Simulation summary

[r2SCAN] YSc2Pt in Immm, #71: ⟨V_Bader⟩(Y) = 18.7 Å³, ⟨V_Bader⟩(Sc) = 16.8 Å³, ⟨V_Bader⟩(Pt) = 36.0 Å³
[r2SCAN] Li8As2Po in Immm, #71: electron DOS mass mde = 0.63 m₀, conduction band effective density of states Nc at room temperature = 1.3e+19 cm^-3, splitting between the lowest and second-lowest conduction bands = 0.89 eV, hole effective mass = 0.57 m₀, density of states effective mass of holes = 1.1 m₀, Nv at room temperature = 2.8e+19 cm^-3
[r2SCAN] B4C in Cm: electron DOS mass mde = 1.8 m₀, conduction band effective density of states Nc at room temperature = 6.1e+19 cm^-3, splitting between the lowest and second-lowest conduction bands = 0.38 eV, hole effective mass = 0.58 m₀, density of states effective mass of holes = 0.64 m₀, Nv at room temperature = 1.3e+19 cm^-3
[r2SCAN] VFe4Pt5 in P4/mmm: ωp = 4.90 eV, root-mean-square Fermi velocity = 4.53 ×10⁵ m/s, product of resistivity and mean free path = 9.99 ×10⁻¹⁶ Ω m², lowest Drude plasma frequency = 2.43 eV, maximum Drude plasma frequency = 5.75 eV, resistivity scaling figure of merit ρλ for the best axis = 7.20 ×10⁻¹⁶ Ω m²